Relaxed structures from a DFT study of an As vacancy near the interface of HfO2 on Ga-terminated GaAs(001)

They can include metastable forms and reference structures, such as a clean host or a free molecule. Learned potentials proposed many of the starting structures, and made any amorphous part.

A periodic cell (As79Ga96H4Hf76O174, charge -3), relaxed in HSE06:
429
Lattice="11.3358 11.3358 0 -11.3358 11.3358 0 0.2078 -0.655 27.7449" pbc="T T T"
Ga -5.828 8.334 0.245
Ga 5.509 8.321 0.248
Ga -7.97 10.886 0.228
Ga 3.362 10.875 0.206
Ga -3.049 11.716 0.239
Ga 8.303 11.717 0.244
Ga -0.272 3.065 0.384
Ga -5.431 14.038 0.447
Ga 5.909 14.038 0.446
Ga -0.287 14.402 0.384
Ga 2.506 5.557 0.465
Ga 2.509 16.899 0.47
Ga 0.397 8.167 0.578
Ga 0.404 19.513 0.585
Ga -2.645 5.597 0.77
Ga -2.655 16.929 0.775
As -4.156 9.799 1.537
As 7.192 9.788 1.538
As 1.667 9.851 1.741
As 4.349 12.627 1.659
As -7.004 12.651 1.681
As -1.405 1.39 1.756
As 4.204 6.899 1.755
As -9.668 9.847 1.772
As -1.418 12.729 1.754
As 4.201 18.244 1.757
As 1.338 4.087 1.911
As -4.198 4.177 1.929
As 1.344 15.412 1.905
As -4.193 15.509 1.949
As -1.212 7.052 2.017
As -1.209 18.385 2.012
Ga -5.545 11.198 3.091
Ga 5.805 11.187 3.093
Ga -11.195 11.295 3.127
Ga 0.112 11.258 3.09
Ga -5.64 5.628 3.239
Ga 2.895 8.375 3.241
Ga -2.757 8.545 3.18
Ga 8.592 8.538 3.185
Ga -8.431 14.03 3.218
Ga 2.927 14.004 3.171
Ga -2.759 2.753 3.291
Ga 5.671 5.604 3.259
Ga -8.425 8.372 3.265
Ga -2.766 14.07 3.307
Ga 0.1 5.567 3.439
Ga 0.101 16.896 3.408
As 7.169 7.048 4.578
As -4.177 7.06 4.576
As -6.989 9.847 4.591
As 4.372 9.813 4.57
As -1.298 9.898 4.584
As -4.206 12.622 4.623
As 1.506 12.616 4.59
As 7.163 12.606 4.604
As 4.321 15.467 4.605
As -1.289 21.234 4.593
As 1.443 1.365 4.657
As -1.412 4.161 4.713
As 4.257 4.192 4.659
As 1.53 7.05 4.714
As -1.357 15.472 4.726
As 1.543 18.322 4.735
Ga -5.574 8.445 6.024
Ga 5.779 8.437 6.043
Ga 2.916 11.176 6.031
Ga -8.427 11.266 6.029
Ga -2.739 11.252 6.034
Ga -5.627 14.078 6.03
Ga 5.787 14.072 6.032
Ga -2.743 5.693 6.097
Ga -0.012 8.385 6.093
Ga 8.618 11.265 6.062
Ga 0.108 14.027 6.055
Ga -2.801 16.934 6.058
Ga 2.965 16.883 6.095
Ga 0.083 19.783 6.058
Ga 0.033 2.841 6.183
Ga 2.877 5.662 6.19
As -4.132 9.81 7.441
As 7.196 9.836 7.435
As 4.356 12.63 7.404
As -1.345 18.341 7.442
As -1.353 1.317 7.501
Ga 1.577 4.147 7.504
As -4.138 4.153 7.469
As -1.17 6.829 7.543
As -6.95 6.99 7.473
As 4.411 7.05 7.486
As -9.823 9.835 7.487
As 1.518 9.768 7.479
As -1.303 12.63 7.484
As -7.017 12.673 7.472
As 1.528 15.446 7.452
As -4.181 15.482 7.48
Ga -2.67 8.31 8.742
Ga -5.562 11.238 8.829
Ga 2.986 14.046 8.845
Ga 0.085 16.881 8.813
Ga 0.099 -0.063 8.919
Ga 2.93 2.793 8.944
Ga -5.533 5.573 8.907
Ga 5.747 5.577 8.921
Ga -8.392 8.396 8.89
Ga 8.574 8.414 8.865
Ga 0.105 11.181 8.905
Ga 5.77 11.24 8.859
Ga -2.725 14.053 8.889
Ga -2.664 2.794 8.982
Ga 2.889 8.305 8.98
As 1.43 6.628 10.009
As -1.114 4.313 10.094
As 1.513 18.236 10.245
As 1.59 1.305 10.326
As -4.091 7.001 10.288
As 7.189 7.02 10.323
As -1.354 9.73 10.258
As -6.939 9.82 10.291
As 4.376 9.818 10.282
As 9.954 9.825 10.286
As -4.13 12.599 10.298
As 1.589 12.641 10.257
As 7.18 12.64 10.289
As -1.296 15.5 10.294
As 4.355 15.467 10.295
As 4.4 4.132 10.373
Ga 0.118 8.137 11.435
Ga 0.147 2.839 11.571
Ga -2.622 5.51 11.6
Ga 0.229 14.103 11.637
Ga 0.032 19.651 11.567
Ga 2.879 5.574 11.683
Ga -5.508 8.416 11.717
Ga -2.791 11.099 11.74
Ga -8.35 11.237 11.718
Ga 2.99 11.236 11.704
Ga -5.505 14.051 11.714
Ga 5.791 14.056 11.709
Ga 2.909 16.834 11.732
Ga -2.713 16.939 11.704
Ga 5.777 8.456 11.762
Ga 8.491 11.181 11.774
As 1.52 9.619 12.799
As -1.227 1.341 12.892
As -9.811 9.668 12.886
As -1.198 12.623 12.894
As -6.969 6.972 13.038
As -4.124 4.222 13.089
As -1.343 6.963 13.124
As 4.365 6.978 13.076
As -4.1 15.526 13.14
As 1.547 4.086 13.225
As -6.925 12.684 13.182
As 4.391 12.684 13.189
As -1.34 18.335 13.162
As -4.229 9.764 13.335
As 1.532 15.432 13.269
As 7.076 9.807 13.351
Ga -0.112 10.811 14.058
Ga 11.174 10.877 14.057
Ga -2.719 2.632 14.235
Ga -2.673 13.928 14.245
Ga 2.781 8.264 14.375
Ga 2.812 19.594 14.381
Ga 5.604 5.445 14.476
Ga 0.297 5.791 14.459
Ga 5.603 16.787 14.471
Ga 0.292 17.161 14.518
Ga 3.267 2.974 14.633
Ga -2.584 8.444 14.682
Ga 8.719 8.49 14.659
Ga -5.286 11.636 14.662
Ga 6.013 11.649 14.72
Ga 3.284 14.299 14.653
O -3.706 12.579 14.917
O 7.562 12.647 14.934
O -1.48 9.916 14.957
O 9.837 9.933 14.959
O 1.625 6.971 15.07
O 1.685 18.271 15.098
O 4.311 4.366 15.321
O 4.315 15.699 15.325
H -7.959 9.222 15.464
H 3.278 9.261 15.493
O -10.769 11.216 15.734
O 0.625 11.161 15.738
O -2.258 2.969 16.04
O -2.254 14.274 16.052
O 5.999 5.996 16.207
O -5.379 6.068 16.187
O 3.145 13.312 16.174
O -8.203 13.373 16.192
O -0.183 5.408 16.262
O -0.246 16.773 16.283
O -3.059 19.089 16.345
O -3.099 7.775 16.385
O -0.441 8.08 16.513
O 5.86 12.097 16.549
O -5.483 12.155 16.471
O -0.371 19.451 16.502
O 5.531 9 16.741
O -5.805 9.095 16.831
Hf -0.824 10.162 16.942
Hf 10.498 10.177 16.945
Hf -9.661 12.242 17.023
Hf 1.707 12.218 17.047
Hf -3.483 12.766 17.009
Hf 7.857 12.798 17.008
Hf 1.375 6.94 17.12
O 3.451 7.18 17.088
O 0.791 14.077 17.15
Hf 1.461 18.351 17.148
O 0.78 2.742 17.182
O -7.996 11.109 17.152
O -2.537 11.129 17.207
O 8.791 11.145 17.211
O 3.523 18.586 17.194
Hf -0.909 3.821 17.285
Hf 4.248 5.202 17.262
O 3.384 11.079 17.321
Hf -0.908 15.14 17.285
Hf 4.254 16.58 17.259
Hf 6.483 7.505 17.444
Hf -4.911 7.547 17.491
O 2.223 16.468 17.623
O 2.222 5.098 17.656
Hf 3.783 9.162 17.702
O 1.689 8.923 17.768
O 1.742 20.31 17.81
Hf -1.612 7.334 17.926
Hf -7.498 9.324 17.867
Hf -6.764 12.695 17.937
Hf -1.557 18.639 17.872
Hf 4.593 12.748 18.013
O 0.071 0.251 18.199
O 0.064 11.598 18.19
O -2.073 5.304 18.301
O -7.234 14.785 18.296
O 4.079 14.808 18.279
O -2.066 16.631 18.306
O -2.126 2.324 18.564
O -4.772 13.276 18.632
O 6.606 13.402 18.589
O -2.158 13.657 18.572
O -5.965 6.039 18.725
O 5.34 6.107 18.702
O -1.013 9.154 18.747
O -1.016 20.472 18.735
Hf 1.993 3.519 18.878
O 0.201 6.912 18.883
O -3.425 7.805 18.927
O 7.948 7.78 18.884
Hf 1.988 14.885 18.852
O 0.236 18.262 18.868
O -8.826 12.834 18.97
O 2.471 12.879 18.979
O -6.415 11.115 19.148
O -0.063 3.873 19.2
O -0.066 15.189 19.197
O 4.95 8.532 19.304
O -6.309 8.429 19.37
O 4.95 11.516 19.5
Hf 0.909 8.963 19.662
Hf 0.895 20.294 19.669
Hf -0.745 1.127 19.832
Hf -0.732 12.454 19.845
O 2.538 7.323 20.055
O -8.619 10.065 20.075
O 2.713 10.084 20.082
O 2.545 18.648 20.077
Hf -1.712 4.702 20.189
Hf -1.714 16.033 20.192
Hf -3.665 13.448 20.293
Hf 7.662 13.457 20.298
O -2.495 11.781 20.439
O 8.83 11.782 20.416
Hf -6.814 6.733 20.537
Hf 4.513 6.781 20.533
O 2.274 4.581 20.595
O 2.286 15.915 20.59
O 0.211 10.734 20.67
O 0.22 22.073 20.677
Hf 7.936 8.055 20.825
Hf -6.478 9.966 20.799
Hf 4.846 10.02 20.782
O -3.627 15.443 20.834
O -3.616 4.109 20.854
Hf -3.427 8.04 20.872
O 0.799 1.88 21.031
O -1.604 2.741 21.077
O -2.079 6.53 21.107
O 0.791 13.202 21.064
O -1.603 14.082 21.081
O -2.078 17.861 21.107
O 6.773 9.697 21.236
Hf -9.043 11.762 21.151
Hf 2.316 11.777 21.153
O 5.019 4.786 21.296
O 6.458 6.809 21.32
O -4.573 9.689 21.303
O 5.035 16.075 21.321
O -4.896 6.785 21.368
O -0.195 5.084 21.545
Hf 1.434 6.385 21.48
O 0.46 8.183 21.512
O -0.188 16.421 21.542
Hf 1.448 17.717 21.5
O 0.457 19.51 21.521
O -2.099 9.384 21.64
O 9.252 9.383 21.625
O -7.848 13.529 21.725
O 3.5 13.506 21.746
O -4.588 12.495 21.799
O 6.78 12.516 21.83
O -6.952 8.326 21.964
O 4.404 8.336 21.959
O -7.187 11.271 22.126
Hf 3.398 4.08 22.248
O 4.13 11.228 22.219
Hf 8.064 10.948 22.258
Hf -3.268 10.953 22.275
Hf 3.397 15.396 22.251
Hf -0.072 3.128 22.442
Hf -4.658 4.946 22.449
O 3.209 6.227 22.425
Hf -0.074 14.464 22.449
Hf -4.663 16.31 22.414
O 3.223 17.541 22.445
Hf -0.27 9.855 22.623
Hf -0.269 21.188 22.627
O -9.722 10.746 22.764
O 1.595 10.769 22.765
Hf -1.309 6.305 23.101
Hf -1.309 17.648 23.095
O 1.634 3.884 23.226
O -1.448 11.51 23.174
O 9.886 11.5 23.171
O 1.631 15.223 23.229
O -3.367 6.261 23.349
O -3.37 17.597 23.338
Hf -6.632 12.805 23.391
Hf 4.694 12.787 23.419
O -1.431 4.235 23.539
O 0.677 6.426 23.518
O -1.433 15.583 23.541
O 0.675 17.769 23.531
O -4.991 14.385 23.567
O 6.339 14.384 23.592
O -1.225 8.318 23.739
O -1.232 19.659 23.739
Hf -7.189 7.636 23.861
Hf 4.139 7.645 23.852
O 0.329 1.971 24.015
O 5.557 5.623 24.043
O 0.321 13.321 24.032
O -5.773 5.633 24.064
O -3.707 10.271 24.084
O 7.612 10.254 24.054
O 3.896 3.41 24.206
O 3.89 14.751 24.216
O -6.994 9.774 24.417
O 2.278 8.3 24.529
O 4.338 9.75 24.453
O -8.357 12.444 24.498
O 2.971 12.452 24.524
O 2.295 19.636 24.549
O -5.317 7.995 24.594
O 6.018 7.983 24.577
Hf -8.927 10.386 24.712
Hf 2.408 10.386 24.698
O 0.155 10.232 24.785
O -5.454 12.055 24.845
O 0.162 21.564 24.785
O 5.888 12.041 24.866
Hf -0.786 0.712 25.145
Hf 1.911 2.921 25.085
Hf 1.907 14.263 25.095
O 3.334 6.139 25.222
Hf -0.789 12.05 25.15
O 3.336 17.471 25.235
O -2.204 2.156 25.296
O -1.709 6.268 25.279
Hf -3.943 6.527 25.308
Hf 6.157 9.841 25.297
Hf -5.192 9.861 25.295
O -2.21 13.498 25.298
Hf -4.222 13.696 25.335
Hf 7.118 13.686 25.345
O -1.721 17.616 25.282
Hf -3.95 17.863 25.293
Hf 1.384 6.571 25.415
Hf 1.389 17.907 25.425
O -3.578 4.389 25.518
O -3.582 15.73 25.515
Hf -1.488 4.238 25.571
O 0.606 4.569 25.57
Hf -1.439 8.804 25.633
Hf -1.493 15.582 25.569
O 0.602 15.913 25.579
Hf -1.444 20.132 25.634
Hf 4.735 4.708 25.696
Hf 4.739 16.039 25.703
O -3.34 8.343 26.118
O 7.98 8.353 26.108
O 0.503 1.805 26.452
O 0.076 7.915 26.55
O -1.778 10.684 26.469
O 9.554 10.678 26.458
O 0.499 13.143 26.463
O -8.847 10.638 26.621
O 2.479 10.635 26.607
O -5.617 14.414 26.644
O 5.715 14.408 26.643
O 0.074 19.253 26.559
O 3.081 3.89 26.654
O -5.487 6.24 26.708
O 5.847 6.237 26.694
O 3.08 15.228 26.666
O -6.261 9.281 27.173
O 5.082 9.269 27.18
O -4.036 12.29 27.21
O 7.316 12.296 27.22
H -3.088 5.922 27.464
O 1.759 6.308 27.508
H -3.101 17.261 27.48
O 1.757 17.647 27.518
O -1.308 3.738 27.572
O -1.314 15.081 27.573
